DFT results

Crystal; Space group; Theory; Bulk modulus K [GPa]
CdCaSe2; R-3m; r2SCAN+rVV10; 63